DFT results

formula & case & method & remark & result \\
\hline
reaction Ru(Me-amd)2(CO)2* → Ru(Me-amd)2(CO)* + CO* on Ru(0001) precovered with 12.6 Si per nm² & 1.59 nm² cell, Me-amd: N,N'-dimethylacetamidinate & optB88-vdW//rev-vdW-DF2 & the same calculation in rev-vdW-DF2 missed its lab check on clean surfaces' barriers; the layer has a lower arrangement that the search missed; the surface itself rearranges; the layer rearranges into a lower form than its reference; the search may have missed a lower arrangement of the layer; DFT didn't follow the whole path & transition-state energy referenced to the vapour-phase reactant -0.58 eV \\
dissociation of adsorbed C2H2 into 2 adsorbed CH on Rh(111) at a N precoverage of 4.0 nm⁻² & in-plane cell area 1.01 nm² & RPBE//rev-vdW-DF2 & the saddle has no imaginary mode on a rigid slab; any barrier to entering the layer is left out; DFT didn't follow the whole path & transition-state energy referenced to the vapour-phase reactant -1.16 eV \\
reaction Ti(CH3)2Cp2* → Ti(CH3)Cp2* + CH3* on Si-terminated C54-TiSi2(111) precovered with 8.8 Si per nm² & in-plane cell area 1.82 nm² & rev-vdW-DF2 & this method missed its lab check on clean surfaces' barriers; the search may have missed a lower arrangement of the layer & transition-state energy referenced to the vapour-phase reactant -0.67 eV; change in transition-state energy from the clean surface, with both energies relative to the gas -0.13 eV \\
the reaction MoO2F2* → MoO2F* + F* on Mo(110) precovered with 23.2 B per nm² & 1.12 nm² cell & RPBE//rev-vdW-DF2 & - & transition-state energy referenced to the vapour-phase reactant 0.65 eV \\
the reaction SiH3OC(CH3)(CHC(CH3)(O))* → acac* + SiH3* on Ir(211) & acac: acetylacetonate & optB88-vdW//rev-vdW-DF2 & the same calculation in rev-vdW-DF2 missed its lab check; the path may rise further; the barrier may be far too high, as the path may not begin at the reactant's lowest pose; it probably has a faster way to split; only an estimate, as no saddle converged; a reactant or product has no intact minimum; further bonds break past the saddle & transition-state energy referenced to the vapour-phase reactant -2.49 eV \\
dissociation step Al(CH3)3(ad) → Al(CH3)2(ad) + CH3(ad) on Al/Ni-terminated NiAl(110) precovered with 22.4 × 10¹⁴ Ni atoms/cm² & in-plane cell area 0.94 nm² & RPBE//rev-vdW-DF2 & the surface itself rearranges & transition-state energy referenced to the vapour-phase reactant -1.07 eV; change in transition-state energy from the clean surface, with both energies relative to the gas -1.31 eV \\
reaction Al(CH3CH(CH2)CH3)3* → Al(CH3CH(CH2)CH3)2* + CH3CH(CH2)CH3* on Al-terminated θ-CuAl2(001) precovered with 1.6 dmap per nm² & 1.83 nm² cell, dmap: 1-dimethylamino-2-propoxide & RPBE//rev-vdW-DF2 & the surface itself rearranges; the layer rearranges into a higher form than its reference, and a lower one may exist & transition-state energy referenced to the vapour-phase reactant 2.01 eV \\
transfer of one CH3CH(CH2)CH3 ligand from adsorbed Al(CH3CH(CH2)CH3)2I to the Al/Sc-terminated Al3Sc(111) surface to leave adsorbed Al(CH3CH(CH2)CH3)I & - & r2SCAN+rVV10//rev-vdW-DF2 & the same calculation in rev-vdW-DF2 missed its lab check & transition-state energy referenced to the vapour-phase reactant -1.39 eV \\
reaction SiH3OC(CH3)(CHC(CH3)(O))* → acac* + SiH3* on Sc/Si-terminated ScSi(010) (axes c < a < b) & acac: acetylacetonate & rev-vdW-DF2 & this method missed its lab check; the program warned about an electronic state; it probably has a faster way to split & transition-state energy referenced to the vapour-phase reactant -3.28 eV \\
the reaction BH2I* → BHI* + H* on Cu(111) & - & rev-vdW-DF2 & this method missed its lab check; only an estimate, as no saddle converged; a reactant or product has no intact minimum & transition-state energy referenced to the vapour-phase reactant -0.30 eV \\
*SiCl3F → *SiCl2F + *Cl on Mo5Si3(110) (Si-terminated) & - & RPBE//rev-vdW-DF2 & - & transition-state energy referenced to the vapour-phase reactant 1.04 eV \\
loss of one Cl atom from adsorbed SiBr3Cl to the surface, forming SiBr3* and Cl*, on Si-terminated MoSi2(112) in the tetragonal phase & - & RPBE//rev-vdW-DF2 & - & transition-state energy referenced to the vapour-phase reactant 0.97 eV \\
reaction Ni(tmeda)Cl2* → Ni(CH3N(CH2)CH2CH2N(CH3)CH3)Cl2* + H* on Ni/Si-terminated NiSi(111) precovered with 2.6 Si per nm² & 1.54 nm² cell, tmeda: tetramethylethylenediamine & RPBE//rev-vdW-DF2 & may be bound too weakly, as this method favours another spin & transition-state energy referenced to the vapour-phase reactant 1.73 eV \\